First-principles data

Crystal  Space group  Case  Theory  Remark  Minimum stable charge state [e]
alpha-Si3N4  P31c  Ge on Si's site, on the 6c site with 4 N neighbours at a mean 1.74 Å  HSE06  a charge may not be stable; a further charge may be stable; the carriers may be the host's own  -4
InAlP₂  No. 115  Ba_Al defect  HSE06  a further charge may be stable; not checked against measurements  -1
MgZn₇Se₈  No. 216  Feᵢ defect, chemically ordered alloy  r2SCAN with HSE06 band edges  a lower state may be missing; a further charge may be stable  0.00
Mg₃CdTe₄  No. 215  Clᵢ defect, chemically ordered alloy  DD-RSH-CAM  a lower state may be missing; a further charge may be stable; this method missed its lab check  -1
rhombohedral YOF  No. 166  Ag_Y defect  HSE06  a charge may not be stable; a lower state may be missing; the carriers may be the host's own; a further charge may be stable  -4
anosovite-type Ta₃N₅  -  Pd_Ta defect, 4c Wyckoff site, 6 N neighbors, mean distance 2.08 Å  r2SCAN with HSE06 band edges  a lower state may be missing; a further charge may be stable; a charge may not be stable  -5